Computed values

| Formula | Symmetry | Method | Volume [Å³ per atom] |
|---|---|---|---|
| RbNb5O13 | P2/c | DFT-r2SCAN | 13.8 |
| Ti$_{2}$InN | R-3m, #166 | DFT-r2SCAN | 14.8 |